Calculations on Se at an interstitial site in Co₂AlSi₂ (space group P3̄m1, No. 164) with DFT (r2SCAN) yield a change in total cell magnetisation on addition of one selenium atom of 0.00 μB.